{"formula": "α-cristobalite SiO2(101) with 4.9 single silanols per nm²", "case": "C atom (in C9H27N3Sn; bonded to H, 2 C and Sn) of reacted Sn(iPr)(NMe2)3 (turned into C9H27N3Sn (with H2 from the slab, on O)), coverage 0.61 per nm²", "xc": "PBEsol ΔSCF on r2SCAN+rVV10 geometries", "remark": "its lab check passed, but had no case like this; other products may be lower", "core-level C 1s binding energy (from the vacuum level of the adsorbate-free surface, calibrated to one measured line) [eV]": 290.51}
{"formula": "hydroxyl-covered (0001) face of alpha-Al₂O₃ bearing 15.3 bridged OH groups per square nanometre", "case": "C atom (in C4H10AlO; bonded to 3 H and Al) of the adsorbed product of the step O-H* + AlMe2(OiPr) → O-AlMe(OiPr)* + CH4, adsorbate coverage of 0.73 per nm²", "xc": "r2SCAN ΔSCF on r2SCAN+rVV10 geometries", "remark": "its lab check passed, but had no case like this; the product may have lower forms", "core-level C 1s binding energy (from the vacuum level of the adsorbate-free surface, calibrated to one measured line) [eV]": 287.44}
{"formula": "clean Ru(0001)", "case": "C atom (bonded to 3 H and Si; C-Si 1.86 Å; one of 2 alike) of intact adsorbed SiHMe3, adsorbate coverage of 0.99 per nm²", "xc": "r2SCAN ΔSCF on r2SCAN+rVV10 geometries", "remark": "its lab check passed, but had no case like this; at best metastable, as a reacted form is lower", "core-level C 1s binding energy (from the Fermi level, calibrated to one measured line) [eV]": 283.94}
{"formula": "Mo(110)-(2×1) with 0.5 ML of O in threefold hollow sites", "case": "C atom (in CH3O; bonded to 3 H and O) of the adsorbed product of the step MeOH → OMe* + H* (MeOH dissociates at a bond to H), adsorbate coverage of 0.89 per nm²", "xc": "RPBE ΔSCF on r2SCAN+rVV10 geometries", "remark": "the product may have lower forms", "core-level C 1s binding energy (from the Fermi level, calibrated to one measured line) [eV]": 285.96}
{"formula": "clean monoclinic HfO₂(1̄11) surface", "case": "C atom (bonded to 2 H, C and Zn) of intact adsorbed ZnEt2, adsorbate coverage of 0.76 per nm²", "xc": "r2SCAN ΔSCF on r2SCAN+rVV10 geometries", "remark": "its lab check passed, but had no case like this", "core-level C 1s binding energy (from the vacuum level of the adsorbate-free surface, calibrated to one measured line) [eV]": 288.85}
{"formula": "(111)-oriented CoSi₂ with a bare surface ending in the atomic planes Si, Co, Si", "case": "C atom (bonded to 3 H and Si; one of 3 alike) of intact adsorbed SiMe3(OH), adsorbate coverage of 0.91 per nm²", "xc": "PBEsol ΔSCF on r2SCAN+rVV10 geometries", "remark": "its lab check passed, but had no case like this; the hole is probably overscreened in this small cell", "core-level C 1s binding energy (from the Fermi level, calibrated to one measured line) [eV]": 284.63}
{"formula": "gaseous tetrafluoroethylene (C2F4)", "case": "C atom (bonded to 2 F and C; one of 2 alike), isolated molecule", "xc": "RPBE ΔSCF on r2SCAN+rVV10 geometries", "core-level C 1s binding energy (from the vacuum level, calibrated to one measured line) [eV]": 296.01, "core-level C 1s binding-energy shift (relative to C bonded to 4 H in gaseous CH4) [eV]": 5.17}
{"formula": "2×1-reconstructed Si(100) slab with both atoms of every dimer singly Cl-terminated", "case": "C atom (in C2HF3O2; bonded to 3 F and C) of reacted CF3COOH (inserted into a surface Si-Si bond), adsorbate coverage of 0.85 per nm²", "xc": "HSE06 ΔSCF on r2SCAN+rVV10 geometries", "remark": "other products may be lower; less sure, as electrons probably drifted into a level that the hole pulls down", "core-level C 1s binding energy (from the vacuum level of the adsorbate-free surface, calibrated to one measured line) [eV]": 297.65}
{"formula": "bare NiAl(110) surface", "case": "C atom (in C2H5; bonded to 3 H and C) of reacted GaEt3 (split into C4H10Ga (on Al and Ni) and C2H5 (on Al and Ni)), adsorbate coverage of 1.08 per nm²", "xc": "r2SCAN ΔSCF on r2SCAN+rVV10 geometries", "remark": "its lab check passed, but had no case like this; other products may be lower", "core-level C 1s binding energy (from the Fermi level, calibrated to one measured line) [eV]": 284.61}
{"formula": "(111) surface of iridium with 25% of its fcc hollows occupied by oxygen in a 2×2 superstructure", "case": "C atom (in C14H17Ru; bonded to 2 H and 2 C; one of 2 alike) of the adsorbed product of the step Ru(EtCp)2 → C14H17Ru* + H* (Ru(EtCp)2 dissociates at a C-H bond of an ethyl's CH3), adsorbate coverage of 0.98 per nm²", "xc": "PBEsol ΔSCF on r2SCAN+rVV10 geometries", "remark": "its lab check passed, but had no case like this; the product may have lower forms", "core-level C 1s binding energy (from the Fermi level, calibrated to one measured line) [eV]": 283.70}
{"formula": "a-Si₃N₄ with 4.3 NH₂/nm² and 4.3 NH/nm²", "case": "C atom (bonded to 3 H and N; C-N 1.48 Å; one of 7 alike) of intact adsorbed Hf(NMe2)4, adsorbate coverage of 0.86 per nm²", "xc": "r2SCAN ΔSCF on r2SCAN+rVV10 geometries", "remark": "its lab check passed, but had no case like this; one small patch, and a learned potential made the glass; the surface is metastable, as it has a lower form; a bond of the surface opens", "core-level C 1s binding energy (from the vacuum level of the adsorbate-free surface, calibrated to one measured line) [eV]": 289.87}